Crystal  Space group  Method  Crystallographic density D_x [g/cc]  ΔE vs. competing phases [meV per atom]
monoclinic Na10Cu5Ti4SnO20  C2/m, monoclinic  r²SCAN+U  4.54  35